DFT results

The reaction AsH3 → AsH2* + H* (with the H going to the surface's O, opening one of the surface's Si-O bonds) on dried a-SiO₂ substrate with strained Si exposed at the surface and free OH at 1.4 groups/nm² (lateral cell area: 1.45 nm²) was studied in r2SCAN+rVV10 (remark: one patch of a glass that a learned potential made; the slab has a lower form), where its H-O distance of the bond formed in the reaction, in the product geometry equals 0.96 angstrom and its As-Si distance of the bond formed in the reaction, in the product geometry equals 2.33 angstrom.